Computed values

When Ge4Sb2Te7 (R-3m) is measured, the density is 6.408 g/cm³ (trigonal, calculated from lattice parameters). Calculations on Ge4Sb2Te7 [R-3m] with r²SCAN+rVV10 yield a density of 6.34 g/cm³, an energy above competing phases of 27 meV/atom and a cohesive energy of 3.09 eV/atom. Calculations on RbTa(PO4)2 [C2/m] with r2SCAN meta-GGA yield a volume of 15.8 Å³/atom. Calculations on alpha-WO3 [P4/nmm] with r²SCAN+U+rVV10 yield a shear modulus of 101 GPa and a Young's modulus of 256 GPa. Calculations on monoclinic AlNbO4 with derived from HSE06, and from the study of self-trapping (r²SCAN, with the carrier's self-interaction removed), with any spin-orbit correction yield a calculated band gap, with any spin-orbit shift, less the depth of the self-trapped hole's level of 3.35 eV. Calculations on tetragonal YNi2Ge3 [I4/mmm] with r2SCAN meta-GGA yield a density of 7.18 g/cm³, an energy above competing phases of 12 meV/atom, a cohesive energy of 4.76 eV/atom and a states at Fermi level of 0.48 per eV per atom. Calculations on trigonal Er2AsCl2 [P-3m1] with r²SCAN+D4 yield an exfoliation energy of 10.13 meV/Å². Calculations on hexagonal Mg2PtSn [P6_3/mmc] with r2SCAN meta-GGA yield a net magnetic moment of 0.00 μB/atom. Calculations on MnIr2Al4 [R-3m] with r2SCAN meta-GGA yield a shear modulus of 86 GPa and a Young's modulus of 220 GPa.